Simulation summary

1. Br-terminated Si(111) with one Br per top-layer Si atom, etch step (*Si)3SiBr + HBr(g) → (*Si)2SiBr2 + *SiH (HBr breaking the Si-Si back bond), 1.15 nm² cell: transition-state theory on RPBE//r2SCAN+rVV10 (remark: r2SCAN+rVV10 missed its lab check on barriers; a lower path may exist) log10 of the rate of crossing the barrier in s⁻¹ (from the gas at 1 Torr, per free site, 25 °C) -77.0, log10 of the rate of crossing the barrier in s⁻¹ (from the gas at 1 Torr, per free site, 250 °C) -43.1, log10 of the rate of crossing the barrier in s⁻¹ (from the gas at 1 Torr, per free site, 600 °C) -25.0